crystal	space group	case	theory	remark	substitution energy [eV]
monoclinic Ga2Al2As3Sb	Cm	Te_Sb defect (site 2 of 2), 1 of 6 replaced	PBEsol	-	0.25
Co5Pt7	Cm	Ni substituting for Co (site 4 of 5), 1 in 15	PBEsol	-	0.05
α-Ta2C	-	Sc_Ta defect, 1 of 18 replaced	r2SCAN+SOC	-	0.55
rhombohedral PbSnS2	R3m	Ga_Sn defect, 1 of 7 replaced	MS-B86bl	doubtful: it includes the strain energy of another functional's geometry	0.60
tetragonal K2Sc2As2O	I4/mmm	Sr_K defect, 1 of 10 replaced	r2SCAN+D3(BJ)	-	-1.22
SnGe3O8	C2	Bi substituting for Ge (site 2 of 2), 1 in 6	r2SCAN	-	3.54
Ga2AlAsSe3	Cm	Ge substituting for Al, 1 in 6	r2SCAN	doubtful	2.49
trigonal Ni2AuIn2	P3m1	Pt_Au defect (6-fold site), 1 of 6 replaced	PET-OMat-S (machine-learned potential)	-	-0.05
tetragonal Ru2Ge3	P-4c2	W_Ru defect (site 1 of 3), 1 of 16 replaced	HSE06	doubtful: it includes the strain energy of another functional's geometry	3.18
δ-WN	P-6m2	Bi_W defect, 1 of 18 replaced	MACE-MPA-0 (machine-learned potential)	-	5.79
tetragonal ScRu2Ga2	P4/mbm	Sn_Ga defect, 1 of 12 replaced	HSE06	-	0.95
rhombohedral CaYS2	R-3m	Ta_Ca defect, 1 of 7 replaced	HSE06	-	4.28
tetragonal Rb2N3I	P4/mbm	As_N defect (5-fold site), 1 of 12 replaced	HSE06	-	1.08
hexagonal Ti3Se4	P63/m	N_Se defect (6-fold site), 1 of 16 replaced	r2SCAN	-	0.74
monoclinic Al6NAsSb4	C2	Bi_Sb defect (site 1 of 4), 1 of 16 replaced	r2SCAN+SOC	doubtful: it includes the strain energy of another functional's geometry	0.80
monoclinic Au6AgSn5	Pm	Zn_Ag defect, 1 of 4 replaced	r2SCAN	-	-0.44